Simulation summary

HSE06 predicts that CdInGaSiO₆ (R3) has a maximum phonon frequency at Γ (simulation cell) of 734.4 cm^-1 and an E_mix (ref. CdIn₂SiO₆ and CdGa₂SiO₆, both R3) of -22.30 meV/atom.
r2SCAN predicts that KGaGeSe₄ (I4̄) has a maximum phonon frequency at Γ (simulation cell) of 275.5 cm^-1.